Crystal & Case & Functional & Remark & ΔE$_{rxn}$ (separated reactants → adsorbed products) [eV] & ΔE$_{rxn}$ (separated reactants → separated products) [eV] \\
\hline
bare Ru(0001) & reaction [C2H3O2]* + Ru(tmm)(CO)3 → [C2H3O2]Ru(tmm)(CO)2* + CO (Ru(tmm)(CO)3 = tricarbonyl(trimethylenemethane)ruthenium) at a full inhibitor layer of acetic acid (bound by AcOH → C2H3O2* + ½ H2; 7.6 per nm²), less one molecule per cell,, 1.57 nm² cell & optB88-vdW//r2SCAN+rVV10 & not checked against measurements & 1.23 & 1.29 \\